According to HSE06, tetragonal Ga4 Hf1 Ti1 Zr4 (P4/m, no. 83) (remark: doubtful: a missing or small moment may come from starting with too little spin, or none) has a HfZr2Ga2–TiZr2Ga2 mixing energy (P4/mbm endmembers as reference) of -4.612 meV atom⁻¹.